Crystal  Space group  Case  Functional  Remark  Result  observed
LaBiO2  R-3m  -  r2SCAN+rVV10  -  magnetic moment 0.00 μB/atom  -
MnPdPt  Pmm2  -  DFT-r2SCAN  -  formation energy -0.51 eV/atom  -
ScCrSi  P4/nmm  -  DFT-r2SCAN  -  formation energy -0.59 eV/atom  -
Cs4WS5  P21/m  -  DFT-r2SCAN  -  volume 42.1 Å^3/atom  -
Sr4HfTiO8  Pbam  -  DFT-r2SCAN  -  G 64 GPa; elastic modulus 163 GPa  -
Ca2CuIn  Cmcm  -  DFT-r2SCAN  -  volumetric mass density 4.02 g/cm³; energy above the convex hull of competing phases 50 meV per atom; cohesive energy (E_coh) 2.94 eV/atom; DOS(EF) 0.42 per eV per atom  -
In4B  P2/m  -  DFT-r2SCAN  -  volumetric mass density 6.79 g/cm³; cohesive energy (E_coh) 3.05 eV/atom; DOS(EF) 0.37 per eV per atom  -
KTiTe2  P-3m1  -  DFT-r2SCAN  -  volume 30.7 Å^3/atom  -
Au2Sn2O3  P-1  -  r2SCAN+rVV10  -  magnetic moment 0.00 μB/atom  -
gadolinium digermanate  P1  -  DFT-r2SCAN  the magnetic order is undecided  magnetic moment 0.00 μB/atom  -
CoPt2Zn  P4/mmm  -  DFT-r2SCAN  -  volumetric mass density 15.48 g/cm³; energy above the convex hull of competing phases 14 meV per atom; cohesive energy (E_coh) 4.74 eV/atom; DOS(EF) 0.45 per eV per atom  -
ZnAu3GaSe4  P2/m  -  r2SCAN+rVV10  -  magnetic moment 0.00 μB/atom  -
Cr6SbSe5 (11-20) surface  P-62m  -  r2SCAN+rVV10  -  surface energy 0.79 J m⁻²  -
Mn2Pd  Immm  -  DFT-r2SCAN  -  formation energy -0.35 eV/atom  -
SbSe3  P21  -  r2SCAN+rVV10  -  volumetric mass density 5.18 g/cm³; energy above the convex hull of competing phases 65 meV per atom; cohesive energy (E_coh) 2.84 eV/atom  -
dipalladium silicide  I4/mmm  -  DFT-r2SCAN  -  formation energy -0.62 eV/atom  Pd2Si (P-62m): formation enthalpy -240 kJ/mol (298 K)
ZnBeWMoN4  R3m  -  DFT-r2SCAN  -  magnetic moment 0.00 μB/atom  -
Hg2SeS4  C2  -  DFT-HSE06  -  calculated Eg (direct) 2.37 eV; bandgap calculated with spin–orbit coupling (SOC) 2.30 eV  -
LaSb  I41md  -  DFT-r2SCAN  -  volumetric mass density 6.09 g/cm³; cohesive energy (E_coh) 4.52 eV/atom; DOS(EF) 0.031 per eV per atom  LaSb (Fm-3m): cohesive energy 913 kJ/mol (heats of formation)
Nb2Cu2B  Pm  -  DFT-r2SCAN  -  magnetic moment 0.00 μB/atom  -
NbWMn6  P4/mmm  -  DFT-r2SCAN  -  magnetic moment 0.37 μB/atom  -
Sc2TaN3  P63/mmc  -  DFT-r2SCAN  -  volumetric mass density 7.96 g/cm³; energy above the convex hull of competing phases 1 meV per atom; cohesive energy (E_coh) 7.02 eV/atom; DOS(EF) 0.05 per eV per atom  -
MgSi2C2O  R3m  -  DFT-r2SCAN  -  formation energy -1.12 eV/atom  -
MgScNb3VN6  P6322  -  DFT-PBEsol  -  magnetic moment 0.09 μB/atom  -
V5Mn2Zn3  Pmma  -  DFT-r2SCAN  -  volumetric mass density 6.83 g/cm³; energy above the convex hull of competing phases 32 meV per atom; cohesive energy (E_coh) 3.54 eV/atom; DOS(EF) 0.57 per eV per atom  -
TiTcO4  P-421m  -  r2SCAN+U  -  formation energy -2.53 eV/atom  -
MnSnVO6  Pbcn  -  r2SCAN+U+rVV10  the magnetic order is undecided  highest magnetic moment on any atom 4.00 μ_B; Js 0.12 T; energy by which FM order is favored over the best competing order -4 meV per magnetic atom  -
Nb3Al  P4/mmm  (102) surface  DFT-r2SCAN  -  WF 4.49 eV  -
Al6B  P-3m1  -  DFT-r2SCAN  -  formation energy 0.06 eV/atom  -
TmWO3(PO4)  P21  -  r2SCAN+rVV10  -  volumetric mass density 6.53 g/cm³; energy above the convex hull of competing phases 72 meV per atom  -
ZnV2O4  I41/a  -  r2SCAN+U  -  volumetric mass density 5.16 g/cm³; energy above the convex hull of competing phases -46 meV per atom  ZnV2O4 (spinel, Fd-3m): density 5.16 g/cm³ (X-ray density)
CoInIrS4  P2/c  -  r2SCAN+rVV10  -  volume 20.1 Å^3/atom  -